DFT results

| Formula | Space group | System | Method | Result |
|---|---|---|---|---|
| V2MoOs | Fm-3m | - | G₀W₀@r2SCAN | G0W0 electron lifetime at 2 eV 7.6 fs; G₀W₀ IMFP for 2 eV electrons 2.09 nm; G₀W₀ IMFP for 5 eV electrons 1.4 nm; hot-hole lifetime at 2 eV (G0W0) 11.1 fs; inelastic mean free path (IMFP) of 2 eV holes from G₀W₀ 4.7 nm |
| LaCuOTe (lanthanum copper oxytelluride) | P4/nmm | - | DD-r2SCANH with spin-orbit coupling | excess of the smallest direct bandgap over the fundamental bandgap at the DD-r2SCANH level 0.00 eV |
| CaAs2O6 | P-31m | - | an optimally tuned hybrid (PBE-based) | tuned short-range exact-exchange mixing parameter 27.0 %; mean-square spread of the Wannier orbital chosen for optimal tuning 0.86 Å² |
| CuAlSnS4 | P4122 | temperature: 300 | Boltzmann equation in r2SCAN+rVV10 | average κ_L at 300 K (BTE, r2SCAN) 6.20 W/m-K; lowest directional κ_L at 300 K (r2SCAN, phonon BTE) 5.95 W/m-K; ratio of maximum to minimum directional lattice thermal conductivity at 300 K from the Boltzmann transport equation with the r2SCAN functional 1.13; average frequency-normalised phonon broadening at 300 K from r2SCAN including dispersion interactions 2.1 %; proportion of κ_lat due to interband phonon tunnelling at 300 K (r2SCAN with vdW interactions) 4.82 % |